DFT results

When an ordered monolayer of the alcohol C10H5F17O (R-OH → RO* + ½ H2, R = 1H,1H,2H,2H-perfluorodecyl) on bare Al(111) is calculated with optB88-vdW on rev-vdW-DF2 geometries (remark: this kind of calculation missed its lab check), the packing density with the lowest energy per molecule (out of 2.42, 2.9 and 3.63) is 2.42 molecules/nm².
We ran r2SCAN+rVV10 on rev-vdW-DF2 geometries on an ordered monolayer of the thiol C12H10S (R-SH → RS* + H*, R = biphenyl-4-yl, H* on a surface anion) on bare AlN(10-10) (remark: this kind of calculation missed its lab check) and found that its packing density with the lowest energy per molecule (out of 2.59, 3.24 and 4.32) is 3.24 molecules/nm².
We ran BEEF-vdW on rev-vdW-DF2 geometries on an ordered monolayer of the carboxylic acid C9H18O2 (R-COOH → RCOO* + ½ H2, R = octyl) on adsorbate-free RuAl(110) (remark: this kind of calculation missed its lab check; r2SCAN+rVV10's magnetism here may be an artefact) and found that its packing density with the lowest energy per molecule (out of 3.19, 3.99 and 5.32) is 3.99 molecules/nm².
We ran rev-vdW-DF2 on an ordered monolayer of the carboxylic acid C13H23F3O2 (R-COOH → RCOO* + ½ H2, R = 12,12,12-trifluorododecyl) on bare Co(0001) (remark: this kind of calculation missed its lab check) and found that its packing density with the lowest energy per molecule (out of 3.17, 3.81 and 4.76) is 4.76 molecules/nm².